Computed values

r²SCAN on HSE06 geometries predicts that the oxygen self-interstitial adjacent to yttrium replacing lanthanum (O_i–Y_La) in A-La2O3 (charge -1, spin 1/2, about Cs symmetry, nucleus: O with 1 O at 2.09 Å and 5 La at 2.35 to 3.22 Å, 2.09 Å from the atom with the most spin) (remark: this charge is never the stable one; in a test radical the isotropic part was over 25% off the all-electron value) has a ¹⁷O isotropic hyperfine coupling constant of -125 MHz and a uniaxial hyperfine constant b of the oxygen-17 nucleus (A∥ = a + 2b) of -64.9 MHz.

harmonic transition-state theory on r²SCAN+rVV10//rev-vdW-DF2 predicts that the reaction Zr(CH3)2Cp2* → Zr(CH2)(CH3)Cp2* + H* on Al-terminated D023-ZrAl3(110) (remark: the same calculation in rev-vdW-DF2 missed its lab check on barriers; the barrier may be too low, as DFT didn't follow the whole path) has a log10(k_1/s⁻¹), forward step, T = 200 °C of 3.0, a log10(k_1/s⁻¹), forward step, T = 300 °C of 4.8, a log10(k_1/s⁻¹), forward step, T = 400 °C of 6.0, a base-10 logarithm of the per-site reverse rate constant in s⁻¹ at 300 °C and unit coverages of -2.1 and a common logarithm of the reaction probability per molecule striking the surface from the gas at 300 °C of -6.6.

PBEsol on HSE06 geometries predicts that sulfur replacing oxygen adjacent to sulfur replacing oxygen (S_O–S_O) in α-quartz SiO2 (defect charge +1, electron spin 1/2, point symmetry ~C2) has a total net spin on oxygen atoms of 0.13 electrons, a total net spin on sulfur atoms of 0.83 electrons and a total net spin on silicon atoms of 0.04 electrons.

RPBE//r²SCAN+rVV10 gives the ligand transfer F* + TiCl4 → Cl* + TiFCl3, which hands Cl to a top Sn atom (originally bonded to 6 F; already with 1 Cl in place of as many F) on (001) surface of SnF4 (1.65 nm^2 surface supercell) (remark: not checked against measurements) an adsorption energy before reaction (negative if bound) of 0.58 eV, an energy of reaction from the isolated reactants to the adsorbed products, without desorption of 0.76 eV and a reaction energy with the surface in its lowest-energy configuration found, separated reactants to separated products of 0.43 eV.